DFT results

* NbSe2 [P6_3/mmc], Pd substitutional on Nb (PdNb) (site 2 of 2), 1 in 16: PET-OMAD-S (machine-learned potential) (remark: doubtful: it includes the strain energy of another functional's geometry) substitution energy 2.43 eV